Computed values

We ran DFT (PBEsol) on a (010)-oriented TiBi2 surface (space group Fddd, #70) (10.1 Å film) and found that its surface energy is 0.88 J/m^2.
We ran DFT (PBEsol) on a (110)-oriented Rh5Cu surface (space group C2/m, #12) (6.8 Å film) and found that its surface energy is 2.81 J/m^2.
When a (11-20)-oriented TaMoN surface (space group R3m, #160) (4.4 Å film) is calculated with r2SCAN+SOC (remark: doubtful: it includes the strain energy of another functional's geometry), the surface energy is 2.69 J/m^2.
When a (001)-oriented RbSb surface (space group P2_12_12_1, #19) (12.7 Å film) is calculated with SevenNet-l3i5 (machine-learned potential), the surface energy is 0.07 J/m^2.
We ran r2SCAN+D3(BJ) on a (010)-oriented HgZn3Te4 surface (space group Cm, #8) (10.9 Å film) and found that its surface energy is 0.38 J/m^2.
When a (110)-oriented Ag9Cu surface (space group P4/mmm, #123) (8.1 Å film) is calculated with HSE06 hybrid DFT (remark: doubtful: it includes the strain energy of another functional's geometry), the surface energy is 0.86 J/m^2.
We ran MACE-MPA-0 (machine-learned potential) on a (11-20)-oriented Hg3ZnSe2Te2 surface (space group R3m, #160) (4.4 Å film) and found that its surface energy is 0.06 J/m^2.
When the (110) surface of Ge3C2 (space group Imm2) (11.4 Å film) is calculated with r2SCAN+SOC (remark: doubtful: it includes the strain energy of another functional's geometry), the surface energy is 1.72 J/m^2.
We ran r2SCAN meta-GGA on a (100)-oriented BaCa4Te5 surface (space group C2/m, #12) (13.1 Å film) and found that its surface energy is 0.70 J/m^2.
When the (110) surface of CoPd3Ni3 (space group Imm2) (10.6 Å film) is calculated with r2SCAN meta-GGA (remark: doubtful: it includes the strain energy of another functional's geometry), the surface energy is 1.62 J/m^2.
When a (11-20)-oriented rock-salt tin telluride surface (13.3 Å film) is calculated with vdW-DF2 (remark: doubtful: it includes the strain energy of another functional's geometry), the surface energy is 0.18 J/m^2.
We ran DFT-LDA on a (001)-oriented IrPTe surface (space group P2_13, #198) (15.1 Å film) (remark: doubtful: it includes the strain energy of another functional's geometry) and found that its surface energy is 1.43 J/m^2.
When a (001)-oriented Pd3AgZn surface (space group C2/m, #12) (21.1 Å film) is calculated with r2SCAN meta-GGA, the surface energy is 1.44 J/m^2.
We ran DFT-LDA on a (110)-oriented NiAu2Zn3 surface (space group P4/mmm, #123) (8.5 Å film) (remark: doubtful: it includes the strain energy of another functional's geometry) and found that its surface energy is 1.85 J/m^2.
We ran r2SCAN+SOC on a (11-20)-oriented BaGeAs surface (space group P-6m2, #187) (9.2 Å film) (remark: doubtful: it includes the strain energy of another functional's geometry) and found that its surface energy is 0.33 J/m^2.
We ran PET-MAD-S 1.6 (machine-learned potential) on a (010)-oriented Pb4SSeTe2 surface (space group C2/m, #12) (8.8 Å film) and found that its surface energy is 0.26 J/m^2.